formula & space group & case & functional & remark & result \\
\hline
La5Ru3Al2 & No. 199 & Fe at the Ru position, 1 in 12 & r²SCAN+rVV10 & doubtful: the moment doesn't fit the electron count, so bands are partly filled on this k-mesh & net spin magnetization integrated over the cell 2.183 Bohr magnetons; maximum spin magnetic moment on a single atom 2.271 Bohr magnetons \\
RbSrCl2Br & P4/mbm & (100) surface, 11.4 Å film & DFT-HSE06 & - & calculated smallest valence-to-conduction band gap at the same k-point 5.613 eV \\
YHBrI & No. 164 & 2D form, 2 layers & HSE06+D3 & - & calculated smallest valence-to-conduction band gap at the same k-point 4.384 eV; hole effective mass mh* harmonically averaged over directions 0.951 m_e \\
Sb6S4Te5 & No. 12 & - & HSE06+D3 & - & calculated band gap Eg 0.7 eV \\